Simulation summary

formula, space group, system, method, remark, result
adsorbate-free Si(001)-(2x1), -, "band of the scissor of BH2 bonded to two Ge (one mode per cell) at the reacting site after the step BH3(g) → BH2* + H* (at the two atoms of one dimer (bare Ge and bare Ge)), 2.4 nm² cell", r²SCAN+rVV10, the product may have lower forms, ω_harm 1078 1/cm; harmonic wavenumber ν̃ of the deuterated analogue (D instead of H) 814 1/cm
CaCdSn, P-62m, r2SCAN structure, r²SCAN+SOC, -, "ρλ along the a axis at constant λ 115 ×10⁻¹⁶ Ω m²; (ρ₀λ)_c, constant mean free path 176 ×10⁻¹⁶ Ω m²; product of bulk resistivity and electron mean free path ρ0λ (constant λ, conductivity averaged over directions) 130 ×10⁻¹⁶ Ω m²"
"one chromium atom on an unsupported, defect-free hexagonal bilayer of SiO2", -, -, HSE06+rVV10 on r²SCAN+rVV10 geometries, the same calculation in r2SCAN+rVV10 missed its lab check, "binding energy at the global-minimum site with respect to the free atom, positive if bound 0.12 eV; transition-state energy relative to the isolated atom, for passage through the sheet 0.53 eV"
SrTiO3 perovskite, -, "(110) film at -0.5% biaxial strain, space group Cm, pseudocubic axes a ≤ b, single domain at 0 K and fixed strain", r²SCAN+rVV10 with PBEsol's Born charges and ε∞, "this method missed its lab check; a very soft mode makes the permittivity uncertain normal to the film; functionals disagree on whether it's polar; the cell is polar, so this may be a frozen ferroelectric's response; its symmetry isn't settled; omits the quantum motion that keeps real SrTiO3 non-polar", minimum principal static relative permittivity 830; intermediate principal static relative permittivity 840; static dielectric constant εs (largest principal component) 1830